Computed values

Formula; Symmetry; Case; experiment; Method; Result
WAl4; Cm; -; density = 6.04 g/cm³ (X-ray); DFT (r2SCAN); "a 5.238 angstrom; cell length b 17.68 angstrom; unit-cell edge length c 5.197 angstrom; crystal density 6.128 g/cm³; average nearest-neighbor distance 2.608 angstrom; lattice angle β of the conventional cell 99.74 deg"
PtS; P42/mmc; -; a = 3.47, c = 6.11 Å (cooperite, tetragonal), density = 10.04 g/cm³ (298 K); DFT (r2SCAN); "a 3.496 angstrom; unit-cell edge length c 6.111 angstrom; crystal density 10.10 g/cm³; average nearest-neighbor distance 2.322 angstrom; d_min(Pt–first shell) 2.322 angstrom; distance from Pt to its farthest first-shell neighbor 2.322 angstrom"
LuMnSi2; Pnma; -; -; DFT-PBE; "a 6.509 angstrom; cell length b 6.080 angstrom; unit-cell edge length c 6.403 angstrom"
beta-tridymite silica; -; -; a = 5.01, c = 8.18 Å (α-tridymite, hexagonal cell), density = 2.2 g/cm³ (high tridymite, high-temperature form); DFT-PBE; "a 5.306 angstrom; unit-cell edge length c 8.660 angstrom; crystal density 1.890 g/cm³; average nearest-neighbor distance 1.624 angstrom; d_min(Si–first shell) 1.624 angstrom; distance from Si to its farthest first-shell neighbor 1.624 angstrom"
InGa3N4; P-4m2; (001) in-plane biaxial strain of +2.4%; -; DFT-PBEsol; "a 3.334 angstrom; unit-cell edge length c 9.031 angstrom; crystal density 6.288 g/cm³; average nearest-neighbor distance 1.994 angstrom; d_min(N–first shell) 1.971 angstrom; distance from N to its farthest first-shell neighbor 2.139 angstrom"
ZrTiGe2; Amm2; +0.75% uniaxial deformation along [100]; -; DFT-PBE; "a 7.608 angstrom; cell length b 3.849 angstrom; unit-cell edge length c 4.873 angstrom; crystal density 6.617 g/cm³; average nearest-neighbor distance 2.674 angstrom; d_min(Ge–first shell) 2.639 angstrom"
Y3Ni4Ge6; P21/m; -; -; DFT-PBE; "a 8.498 angstrom; cell length b 4.201 angstrom; unit-cell edge length c 12.62 angstrom; lattice angle β of the conventional cell 99.70 deg"
HfZr; Cmmm; -; -; DFT-PBE; "a 3.204 angstrom; cell length b 5.306 angstrom; unit-cell edge length c 5.322 angstrom; crystal density 9.900 g/cm³; average nearest-neighbor distance 3.099 angstrom; d_min(Hf–first shell) 3.099 angstrom"
WMo3S4Te4; Pm; +0.5% biaxial strain in the (001) plane; -; r²SCAN+D3(BJ); "a 6.058 angstrom; cell length b 3.347 angstrom; unit-cell edge length c 12.94 angstrom; crystal density 7.058 g/cm³; average nearest-neighbor distance 2.527 angstrom; d_min(W–first shell) 2.384 angstrom"
PrFe5Sn; Pnma; -; -; DFT-PBE; "a 8.293 angstrom; cell length b 5.072 angstrom; unit-cell edge length c 10.55 angstrom"
Ti2Hf3Nb2C7; Imm2; pressurized to 5 GPa; -; DFT-PBEsol; "a 3.148 angstrom; cell length b 4.456 angstrom; unit-cell edge length c 21.99 angstrom; crystal density 9.702 g/cm³; average nearest-neighbor distance 2.199 angstrom; d_min(Ti–first shell) 2.150 angstrom"
AuAg9InSn; P4mm; -2% uniaxial strain along [001]; -; DFT (r2SCAN); "a 4.251 angstrom; unit-cell edge length c 12.04 angstrom; crystal density 10.70 g/cm³; average nearest-neighbor distance 2.905 angstrom; d_min(Sn–first shell) 2.944 angstrom; distance from Sn to its farthest first-shell neighbor 3.006 angstrom"
TiMo3C4; C2/m; (001) in-plane biaxial strain of +1%; -; DFT-PBEsol; "a 10.28 angstrom; cell length b 3.064 angstrom; unit-cell edge length c 5.252 angstrom; crystal density 7.827 g/cm³; average nearest-neighbor distance 2.139 angstrom; d_min(Mo–first shell) 2.122 angstrom"
MgZn7O8; Pm; +0.8% uniaxial deformation along [010]; -; DFT-PBE; "a 5.658 angstrom; cell length b 3.312 angstrom; unit-cell edge length c 10.53 angstrom; crystal density 5.131 g/cm³; average nearest-neighbor distance 1.997 angstrom; d_min(Mg–first shell) 1.983 angstrom"
InAl7N8; P4/mmm; -; -; DFT-PBEsol; "a 2.941 angstrom; unit-cell edge length c 16.57 angstrom; crystal density 4.817 g/cm³; average nearest-neighbor distance 1.996 angstrom; d_min(In–first shell) 2.080 angstrom; distance from In to its farthest first-shell neighbor 2.334 angstrom"
Fe2Co2Ni; R3m; -; -; DFT-PBEsol; "a 2.465 angstrom; unit-cell edge length c 30.53 angstrom; crystal density 8.939 g/cm³; average nearest-neighbor distance 2.446 angstrom; d_min(Ni–first shell) 2.465 angstrom; distance from Ni to its farthest first-shell neighbor 2.477 angstrom"
Cs2Ge2Cl3Br3; Cm; at 2 GPa; -; DFT-PBEsol; "a 7.436 angstrom; cell length b 7.427 angstrom; unit-cell edge length c 10.54 angstrom; crystal density 4.321 g/cm³; average nearest-neighbor distance 2.744 angstrom; d_min(Br–first shell) 2.602 angstrom"
CrMnO4; Cmmm; +0.8% uniaxial deformation along [001]; -; DFT-PBE; "a 6.269 angstrom; cell length b 6.275 angstrom; unit-cell edge length c 2.913 angstrom; crystal density 4.953 g/cm³; average nearest-neighbor distance 1.903 angstrom; d_min(O–first shell) 1.902 angstrom"
CrGa2B2; Imm2; -; -; DFT-PBE; "a 3.161 angstrom; cell length b 6.962 angstrom; unit-cell edge length c 5.397 angstrom; crystal density 5.958 g/cm³; average nearest-neighbor distance 1.973 angstrom"
Sr2TiPbO6; P4/mmm; pressurized to 5 GPa; -; DFT-PBEsol; "a 5.666 angstrom; unit-cell edge length c 4.042 angstrom; crystal density 6.735 g/cm³; average nearest-neighbor distance 2.128 angstrom; d_min(Pb–first shell) 2.021 angstrom; distance from Pb to its farthest first-shell neighbor 2.095 angstrom"
lead metaniobate; R3; (0001) in-plane biaxial strain of -0.5%; unstrained PbNb2O6 (phase not stated): density = 6.6 g/cm³ (298 K); DFT-PBE; "a 10.58 angstrom; unit-cell edge length c 11.84 angstrom; crystal density 6.368 g/cm³; average nearest-neighbor distance 1.971 angstrom; d_min(O–first shell) 1.817 angstrom; distance from O to its farthest first-shell neighbor 2.328 angstrom"
W2SSe3; Pmn21; -; -; PBE+D3(BJ); "a 3.248 angstrom; cell length b 5.622 angstrom; unit-cell edge length c 12.66 angstrom; crystal density 9.145 g/cm³; average nearest-neighbor distance 2.471 angstrom; d_min(W–first shell) 2.406 angstrom"
MgSn2O5; Cmcm; +2% uniaxial deformation along [010]; -; DFT-PBEsol; "a 3.913 angstrom; cell length b 10.56 angstrom; unit-cell edge length c 10.19 angstrom; crystal density 5.393 g/cm³; average nearest-neighbor distance 2.029 angstrom; d_min(O–first shell) 1.993 angstrom"
ZrAl4Nb3N8; R3m; pressurized to 10 GPa; -; DFT (LDA); "a 2.882 angstrom; unit-cell edge length c 60.77 angstrom; crystal density 6.725 g/cm³; average nearest-neighbor distance 2.047 angstrom; average Al-site bond length (6 nearest neighbors) 1.999 angstrom"
Mo3ReS4Se4; P3m1; -; -; PBE+D3(BJ); "a 3.199 angstrom; unit-cell edge length c 24.70 angstrom; crystal density 6.965 g/cm³; average nearest-neighbor distance 2.440 angstrom; d_min(S–first shell) 2.367 angstrom; distance from S to its farthest first-shell neighbor 2.405 angstrom"
HfTi3O8; Cmmm; -; -; DFT-PBE; "a 6.622 angstrom; cell length b 6.666 angstrom; unit-cell edge length c 6.078 angstrom; crystal density 5.572 g/cm³; average nearest-neighbor distance 1.976 angstrom"
HfZr2TiO8; P-4m2; -; -; DFT-PBEsol; "a 3.529 angstrom; unit-cell edge length c 10.29 angstrom; crystal density 6.954 g/cm³; average nearest-neighbor distance 2.026 angstrom"
Sc4AlN5; I4/mmm; pressurized to 2.5 GPa; -; DFT-PBE; "a 3.141 angstrom; unit-cell edge length c 22.00 angstrom; crystal density 4.237 g/cm³; average nearest-neighbor distance 2.142 angstrom; d_min(N–first shell) 2.069 angstrom; distance from N to its farthest first-shell neighbor 2.298 angstrom"
PdAuSn4Sb4; C222; -1.2% uniaxial deformation along [010]; -; DFT-PBEsol; "a 6.460 angstrom; cell length b 11.65 angstrom; unit-cell edge length c 6.537 angstrom; crystal density 8.542 g/cm³; average nearest-neighbor distance 2.817 angstrom; d_min(Au–first shell) 2.895 angstrom"
Sr3V2O5F2; I4/mmm; -; -; PBE+U; "a 3.975 angstrom; unit-cell edge length c 21.38 angstrom"
ScInAl2N4; P3m1; (11-20) in-plane biaxial strain of -2.25%; -; DFT-PBE; "a 3.294 angstrom; unit-cell edge length c 10.52 angstrom; crystal density 4.438 g/cm³; average nearest-neighbor distance 1.939 angstrom; d_min(In–first shell) 2.086 angstrom; distance from In to its farthest first-shell neighbor 2.199 angstrom"
Hf2ZrVO8; Cmmm; -; -; DFT (r2SCAN); "a 6.687 angstrom; cell length b 6.727 angstrom; unit-cell edge length c 6.329 angstrom; crystal density 7.315 g/cm³; average nearest-neighbor distance 2.001 angstrom; d_min(Zr–first shell) 2.065 angstrom"